We ran DFT-r2SCAN on HfFeNiSi2 (space group I-4m2) (-1.6% uniaxial strain along [001]) and found that its frequency of the lowest Γ-point optical mode (negative values denote imaginary frequencies) is 137.1 cm^-1. When tetragonal ScTaO<sub>4</sub> (space group I-4m2, #119) (-0.75% [001] uniaxial strain) is calculated with DFT-PBEsol, the frequency of the lowest Γ-point optical mode (negative values denote imaginary frequencies) is 106.8 cm^-1, the mean phonon thermal conductivity κ<sub>ph</sub> at a temperature of 300 K is 12.87 W/mK, the κ<sub>ph</sub>(300 K) perpendicular to the c axis is 17.12 W/mK, the κ<sub>L</sub> along the c axis at 300 K is 4.351 W/mK and the mean phonon thermal conductivity κ<sub>ph</sub> at 300 K, excluding phonon-isotope scattering is 12.87 W/mK. We ran DFT-r2SCAN on cubic Ir<sub>2</sub>SnPb<sub>3</sub> (space group Pn-3m, #224) ([001]–[110] shear strain: +4.5%) and found that its frequency of the lowest Γ-point optical mode (negative values denote imaginary frequencies) is 40.41 cm^-1. We ran DFT-PBEsol on rhombohedral Hf<sub>2</sub>Ti<sub>3</sub>Mn (space group R-3m, #166) and found that its frequency of the lowest Γ-point optical mode (negative values denote imaginary frequencies) is 95.45 cm^-1.